single Mn dopant replacing a host atom 4.4 Å under the Ir(111) surface
functional: rev-vdW-DF2
Mn z-coordinate relative to the top atoms of the clean slab (positive towards vacuum): -4.41 Å
distance of Mn from the ideal lattice position: 0.01 Å
shortest Mn–Ir distance: 2.70 Å
Bader charge of the manganese atom: 0.79 e
change in the slab's magnetic moment: 1.6 μB
largest atomic displacement in the host lattice: 0.03 Å

Mn in place of one Al atom 4.7 Å below the Al(111) surface
functional: rev-vdW-DF2
Mn z-coordinate relative to the top atoms of the clean slab (positive towards vacuum): -4.83 Å
distance of Mn from the ideal lattice position: 0.13 Å
shortest Mn–Al distance: 2.76 Å
Bader charge of the manganese atom: -0.48 e
change in the slab's magnetic moment: 2.2 μB
largest atomic displacement in the host lattice: 0.21 Å